First-principles data

We ran DFT (LDA) on rutile-type osmium dioxide and found that its density of states within about 0.4 eV of the Fermi level is 0.560 states/eV per atom.
When Cl on the Se site (ClSe) (next to 3 W) in niobium tungsten selenide NbWSe4 (space group P-6m2) (Cl doping level: 25%) is calculated with PBE+D3(BJ), the density of states within about 0.4 eV of the Fermi level is 0.705 states/eV per atom.
When intermetallic BaAu2(11-20) surface (space group P6/mmm) (12.0-Å-thick slab) is calculated with DFT-PBEsol, the mean distance to the nearest neighbour is 2.969 Å, the distance between the film's outermost nuclei is 9.602 Å and the shortest distance between two atoms is 2.750 Å.
When Pb3ZrHfSnO9 (space group Cm) is calculated with DFT-PBEsol, the highest zone-centre vibration of the computed cell is 784.9 cm⁻¹ and the energy of mixing from Pb3ZrSn2O9 and Pb3ZrHf2O9 in the Cm structure is -4.760 meV/atom.
When Zn on the Al site (ZnAl) in chalcopyrite copper aluminum ditelluride (1-in-8 replacement) is calculated with DFT-PBE, the theoretical widest gap near the Fermi level is 1.019 eV and the theoretical gap between filled and empty levels is 0.000 eV. In experiments on undoped CuAlTe2 (I-42d), the band gap is 2.06 eV (approximate).
When WMo3Se4Te4 (space group Pm) is calculated with rev-vdW-DF2, the lattice constant a is 5.917 Å, the lattice constant b is 3.419 Å and the lattice constant c is 13.63 Å.
We ran DFT-HSE06 on AgNaBr2 (space group R-3m) and found that its theoretical widest gap near the Fermi level is 3.595 eV and its theoretical gap between filled and empty levels is 3.595 eV.
We ran DFT-r2SCAN on the (10-10) surface of Au5CuSn6 (space group P-3m1) (3.7 Å film) (remark: doubtful: it includes the strain energy of another functional's geometry) and found that its surface energy is 0.56 J/m2.
We ran DFT-PBE on neutral interstitial S (S_i) in niobium tin sulfide NbSnS4 (space group P2/m) (periodic cell with 24 atoms) and found that its density of states within about 0.4 eV of the Fermi level is 0.299 states/eV per atom.
When gallium nitride is calculated with DFT-PBEsol, the lattice constant a is 3.181 Å, the lattice constant c is 5.184 Å, the density is 6.120 g/cm³, the mean distance to the nearest neighbour is 1.945 Å and the shortest distance between two atoms is 1.945 Å. Experiment gives it a = 3.189, c = 5.185 Å (wurtzite, 298 K) and a density of 6.15 g/cm³ (298 K).
We ran PET-OMat-S (machine-learned potential) on intermetallic IrPt3 (space group P4/mmm) and found that its volume is 15.3 Å³/atom.
We ran DFT-PBEsol on hafnium ditelluride(001) surface (space group Fd-3m) (8.4-Å-thick slab) and found that its electron affinity is 5.02 eV.
When a neutral O vacancy (VO) (4-fold site) in A-lanthanum oxide (+1.5% biaxial (0001) strain, 30-atom supercell, La-rich conditions) is calculated with PET-OMat-S (machine-learned potential), the defect formation energy is 0.79 eV.
We ran PBE+D3(BJ) on a 2D sheet of zirconium tin sulfide ZrSnS4 (space group P2/m) (3-layer-thick film) and found that its electron affinity is 6.39 eV.
When a (110) surface slab of intermetallic LiPd2Sn (around 9 angstroms thick, outermost tin swapped out for hafnium) is calculated with DFT-PBE, the theoretical band gap is 0.00 eV.
We ran optB88-vdW on the (110) face of titanium molybdenum nitride TiMoN (space group I41md) (7.4-Å-thick slab) and found that its theoretical band gap is 0.00 eV.
We ran DFT (LDA) on a 2D sheet of antimony selenide (space group Pnma) (2-layer-thick film) and found that its electron affinity is 4.46 eV. Experiment gives Sb2Se3 (Pnma) an electron affinity of 4.15 eV.
When the tungsten titanium tin sulfide W2TiSnS8 (space group C2/m) is calculated with PET-OMAD-S (machine-learned potential), the volume is 19.8 Å³/atom.
We ran DFT (LDA) on the (10-11) surface of rhombohedral Bi (space group R-3m) (18.9 Å film) and found that its theoretical band gap is 0.00 eV. Experiment gives bulk Bi (R-3m) a smallest direct gap of 0.01 eV (semimetal, gap at L point, approximate).
When PtPdGeSi (space group P21/m) is calculated with DFT (LDA), the theoretical band gap is 0.00 eV.
We ran PET-MAD-S 1.6 (machine-learned potential) on a neutral Si vacancy (VSi) (next to 2 Ge, 2 Si and 8 Ti) in ordered TiSi0.75Ge0.25 (space group Fmmm) (32-atom cell, chemical potentials of the pure elements) and found that its defect formation energy is 1.48 eV.
When the (010) surface of TiMoAl6 (space group C2/m) (3.8 Å film) is calculated with r2SCAN+D3(BJ)-ATM, the theoretical band gap is 0.00 eV.
When neutral antisite Mo on the S sublattice (MoS) (next to 2 Mo and 1 W) in tantalum tungsten molybdenum sulfide TaWMo2S8 (space group Pmm2) (24-atom cell, chemical potentials of the pure elements) is calculated with MACE-MPA-0 (machine-learned potential) (remark: doubtful: it includes the strain energy of another functional's geometry), the defect formation energy is 4.23 eV.
When a 2D sheet of CdI2-type magnesium iodide (layer number N = 1) is calculated with PBE+D3(BJ), the mean electron mass is 0.40 m_e.